{"formula": "Pt3TeSe4S", "sg": "No. 8", "xc": "r²SCAN+D3(BJ)", "formation energy per atom [eV atom⁻¹]": -0.44}
{"formula": "Nb2TiVS5O3", "sg": "Cm", "xc": "MS0", "remark": "doubtful: it includes the strain energy of another functional's geometry", "formation energy per atom [eV atom⁻¹]": -1.65}
{"formula": "Nb5MoN6 (niobium molybdenum nitride)", "sg": "No. 162", "xc": "LDA", "remark": "doubtful: it includes the strain energy of another functional's geometry", "formation energy per atom [eV atom⁻¹]": -1.55}
{"formula": "Sr2Ni4GeSi", "sg": "No. 164", "xc": "GAM", "remark": "doubtful: it includes the strain energy of another functional's geometry", "formation energy per atom [eV atom⁻¹]": -0.22}
{"formula": "WMo2ReSe8 (tungsten molybdenum rhenium selenide)", "sg": "No. 6", "case": "2D sheet, 1 layer", "xc": "r²SCAN+D3(BJ)", "formation energy per atom [eV atom⁻¹]": -0.47}
{"formula": "intermetallic Au3Ag", "sg": "No. 187", "xc": "PBEsol", "formation energy per atom [eV atom⁻¹]": -0.02}
{"formula": "intermetallic IrSn2Pb2", "sg": "No. 30", "xc": "PET-MAD-S 1.6 (machine-learned potential)", "formation energy per atom [eV atom⁻¹]": -0.04}
{"formula": "intermetallic Cs2NiBi2", "sg": "No. 63", "xc": "PBEsol", "formation energy per atom [eV atom⁻¹]": -0.24}